First-principles data

- Sn4GeSe10 (space group P-3m1), neutral Li interstitial, 45-atom cell, from the pure elements: MACE-MPA-0+D3(BJ) (machine-learned potential) ΔEf -1.95 eV
- hexagonal BaFeO₃, Mn dopant on a Fe site (site 2 of 2), 1/6 substitution: optB88-vdW density of states within about 0.4 eV of the Fermi energy 0.310 states/eV per atom, spin polarization ratio near the Fermi energy -8.57 %, net spin magnetisation per cell 21.11 Bohr magnetons, largest local spin magnetic moment μ_spin 3.676 Bohr magnetons
- Ti5Cu2Al3 (space group P-1): r2SCAN meta-GGA density of states within about 0.4 eV of the Fermi energy 0.854 states/eV per atom
- orthorhombic TiNbRu₃Al (space group Amm2), (010) facet, t_film = 8.6 Å: vdW-DF-cx work function φ 4.37 eV
- hexagonal CsMo₃S₃ (space group P6₃/m), (0001) facet, t_film = 8.8 Å: DFT (PBEsol) calculated smallest valence-to-conduction band gap at the same k-point 0.165 eV
- rhombohedral Bi₂AsS (space group R3̄m): DFT-LDA density of states within about 0.2 eV of the Fermi energy 0.499 states/eV per atom, mean Fermi velocity ⟨vF⟩ 8.289 10⁵ m/s
- In4Ga4Se7Te (space group Pm): r²SCAN0 calculated largest Eg near the Fermi energy 2.104 eV, calculated energy separation between the highest filled and lowest empty states 2.104 eV
- 6R-TaS2 (space group R3m), Bi substituting for S (site 4 of 4), 1 in 16: rVV10 density of states within about 0.4 eV of the Fermi energy 0.552 states/eV per atom
- Be3CdZn3S7 (space group R3m), neutral Zn-on-Be antisite (site 1 of 3), 42-atom cell, from the pure elements: DFT (PBEsol) ΔEf 0.28 eV
- trigonal TlNiGaF₆ (space group P312), neutral O interstitial, periodic cell with 27 atoms: HSE06 hybrid DFT largest displacement of a host atom 1.318 angstrom
- YbPt2 (space group Fd-3m): HSE06 hybrid DFT density of states within about 0.4 eV of the Fermi energy 0.537 states/eV per atom
- tetragonal BaCu₂O₄ (space group I4₁/a), neutral vacant Ba site, periodic cell with 28 atoms: DFT (PBEsol) net spin magnetisation per cell 2.001 Bohr magnetons, largest local spin magnetic moment μ_spin 0.150 Bohr magnetons
- tetragonal ZrMoO₄ (space group I4₁/amd): PBEsol+U largest local spin magnetic moment μ_spin 1.885 Bohr magnetons
- TaNiPdAu (space group F222): HSE12s calculated VBM–CBM gap 0.00 eV
- Ca6SnSiO2 (space group Fm-3m): PBEsol+D3(BJ) (remark: doubtful: it includes the strain energy of another functional's geometry) ΔH_mix relative to Ca₃SiO (Imma) and Ca₃SnO (Imma) 5.790 meV per atom
- NiAs-type aluminum arsenide, Ge dopant on an As site, 1/36 substitution: r²SCAN+SOC (remark: doubtful: it includes the strain energy of another functional's geometry) substitutional energy 1.33 eV
- A15 V₃Pt (space group Pm3̄n): SG4 density of states within about 0.4 eV of the Fermi energy 1.229 states/eV per atom
- Ti3Mo13 (space group Amm2): DFT-LDA density of states within about 0.4 eV of the Fermi energy 0.635 states/eV per atom
- ullmannite-type IrSbSe (space group P213): HSE06 hybrid DFT mass per unit volume 11.02 g/cm3, average distance from each atom to its closest neighbor 2.563 angstrom, unit cell dimension a 6.187 angstrom, average nearest-neighbor distance around Sb (CN = 4) 2.601 angstrom [experimental value: density = 11.04 g/cm³ (pyrite type, 298 K, ordered, X-ray density), a = 6.184 Å (pyrite type, 298 K, ordered)]
- MgYPdAu, thin (110)-oriented layer, roughly 12 Å in thickness, outermost Au sites occupied by Cu: WC density of states within about 0.2 eV of the Fermi energy 0.592 states/eV per atom
- trigonal Pb₂Sn₄Se₅Te (space group P3m1), neutral vacant Se site (site 4 of 5), periodic cell with 36 atoms: r²SCAN-L (remark: doubtful: the cells may differ in a second way, such as a distortion that only some of them made, so their differences needn't come from the stated change) calculated largest Eg near the Fermi energy 0.309 eV, calculated energy separation between the highest filled and lowest empty states 0.309 eV
- rhombohedral Zr₃C₂ (space group R3̄m), (112̄0) facet, t_film = 8.3 Å: r²SCAN+SOC work function φ 2.99 eV
- HgS (space group Pmmn), (100) surface, 4.2 Å film: HSE06 hybrid DFT average distance from each atom to its closest neighbor 2.410 angstrom, z_max − z_min of the slab's atomic positions 2.411 angstrom, shortest nearest-neighbor distance 2.402 angstrom
- monoclinic K₃Na₃Cd₃SnPb₂S₁₂ (space group C2): DFT (PBEsol) (remark: doubtful: it relaxed to a cell whose proportions differ from the given one's by over 8%) threshold energy for strong absorption (10 per micrometer) 1.959 eV, spectral reflectance at 589 nm 26.85 %, n(589 nm) 2.866, extinction coefficient at 589 nm 0.852, n(193 nm) 1.953, extinction coefficient at 193 nm 1.593